DFT results

[Golden-rule ionisation rates on PBE orbitals with energies corrected to HSE06] 20 µm thick 2H-SiC layer with a doping concentration of 3 × 10¹⁵ cm⁻³: impact ionization (II) threshold for holes = 4.75 eV